First-principles data

[HSE06 + one-dimensional multiphonon theory] monoclinic HfO2, point defect B_i, net spin 1 μB at charge +2 and 0 μB at charge +1, in a metastable form at charge +1 (remark: one charge is never the lowest (negative U); other routes probably dominate; such values missed their lab check badly, and real capture can be far faster): direct nonradiative multiphonon electron capture cross section at T = 300 K, initial charge state +2 = 8e-15 cm², direct nonradiative multiphonon electron capture cross section at T = 150 K, initial charge state +2 = 8e-15 cm², electron capture coefficient Cn at 300 K by direct multiphonon capture, initial charge state +2 = 7.5e-08 cm³/s, apparent activation energy for thermally activated electron capture, from σn(T) near 300 K, capture at charge +2 = 0.01 eV